Calculated properties

formula & symmetry & case & theory & result \\
\hline
Li5PS & P4/mmm & - & vdW-DF-cx & lowest optical phonon frequency at Γ (imaginary shown as negative) 179.2 cm⁻¹ \\
CaCuPtSi2 & I-4m2 & - & MACE-MPA-0 (machine-learned potential) & lowest optical phonon frequency at Γ (imaginary shown as negative) 77.78 cm⁻¹ \\
ScZrBi & P4/nmm & - & HSEsol & lowest optical phonon frequency at Γ (imaginary shown as negative) 68.28 cm⁻¹ \\
NiCu2 & I4/mmm & -2.4% axial strain in the [110] direction & MEAM (force field) & lowest optical phonon frequency at Γ (imaginary shown as negative) 129.5 cm⁻¹ \\
Cs2AlH5 & P4/mmm & - & PBEsol+D3(BJ) & lowest optical phonon frequency at Γ (imaginary shown as negative) 57.95 cm⁻¹ \\
BaSnF6 & R-3m & - & SevenNet-l3i5 (machine-learned potential) & lowest optical phonon frequency at Γ (imaginary shown as negative) -25.46 cm⁻¹ \\
In4GaP3Sb2 & R3m & at 2 GPa & MACE-MPA-0 (machine-learned potential) & lowest optical phonon frequency at Γ (imaginary shown as negative) 27.26 cm⁻¹ \\
Cs2TiSe3 & Cmcm & (010) biaxial strain, ε_∥ = +2%, ε_⊥ = 0 & PET-MAD-S 1.6 (machine-learned potential) & lowest optical phonon frequency at Γ (imaginary shown as negative) 30.97 cm⁻¹ \\
In3AlN3As & Cm & on the lattice of Ga3AlN3As & r²SCAN & lowest optical phonon frequency at Γ (imaginary shown as negative) -41.01 cm⁻¹ \\
ordered BaHf0.5Ti0.5RhAs2 & C222 & - & GGA-PBEsol & lowest optical phonon frequency at Γ (imaginary shown as negative) 71.85 cm⁻¹ \\
K2HfH6 & P-62m & +1% biaxial strain in the (0001) plane & r²SCAN & lowest optical phonon frequency at Γ (imaginary shown as negative) 83.68 cm⁻¹; mean high-frequency relative permittivity 3.502; isotropically averaged refractive index n(λ → ∞) 1.871; double refraction (n_e − n_o) 0.177 \\
Zr2VFe3 & R-3m & at a pressure of 12 GPa & GGA-PBEsol & lowest optical phonon frequency at Γ (imaginary shown as negative) 155.7 cm⁻¹ \\
Cu2CdGeS2Te2 & Fmm2 & - & PET-MAD-S 1.6 (machine-learned potential) & lowest optical phonon frequency at Γ (imaginary shown as negative) 41.08 cm⁻¹ \\
Sc2CuIn & P4/mmm & - & GGA-PBEsol & lowest optical phonon frequency at Γ (imaginary shown as negative) 108.2 cm⁻¹ \\
Sc3Ru2Tl & P4/mmm & at the lattice parameters of Sc3Ru2Al & SG4 & lowest optical phonon frequency at Γ (imaginary shown as negative) 78.50 cm⁻¹ \\
Ta2W3Mn & R-3m & at the lattice parameters of Ta2V3Mn & r²SCAN & lowest optical phonon frequency at Γ (imaginary shown as negative) 124.8 cm⁻¹ \\